At the HSE06 on r2SCAN+rVV10 geometries level, a polar o-phase (Pca21) Hf0.5Zr0.5O2 (011) film with 8 layers of metal ions and vacuum on both sides (polar axis c, Hf and Zr in alternate planes, at -3% biaxial strain, with 1 × (OH⁻ added on the positive face and H⁺ added on the negative face) per 35 Å² cell) (remark: not checked against measurements; sensitive to the arrangement of H) shows a vacuum level (VL) offset of the +P face with respect to the −P face of 1.09 eV.
At the r2SCAN+rVV10 level, an isolated HfO2(011) slab of 5 cation layers cleaved from the bulk polar orthorhombic Pmn21 phase (indexed on a 3.4 × 5.1 × 3.8 Å cell, with 1 × (OH⁻ added on the positive face and H⁺ added on the negative face) per 43 Å² cell, faces named by its polarization as cut) (remark: not checked against measurements; the film left that phase as it relaxed, and what it became depends on the search; sensitive to the arrangement of H) shows a vacuum level (VL) offset of the +P face with respect to the −P face of -1.17 eV.
At the LDA on r2SCAN+rVV10 geometries level, free-standing wz-GaN(0001) (bulk space group P6_3mc, thickness of 10 cation layers) (2×2 supercell, 3 F⁻ adsorbed on the positive surface and as many H⁺ on the negative surface per 35 Å² cell) (remark: not checked against measurements; sensitive to the arrangement of H) shows a vacuum level (VL) offset of the +P face with respect to the −P face of 3.79 eV.
At the r2SCAN+rVV10 level, a polar o-phase (Pca21) ZrO2 (111) film with 5 layers of metal ions and vacuum on both sides (bulk P along [001], 1 surface oxygen per face per 46 Å² cell replaced, each by 2 fluorine atoms) (remark: not checked against measurements; it may have no barrier to the lower form; only metastable) shows a vacuum level (VL) offset of the +P face with respect to the −P face of -1.26 eV and a ΔIP vs. bare film (bulk VBM reference, mean of both surfaces) of 0.69 eV.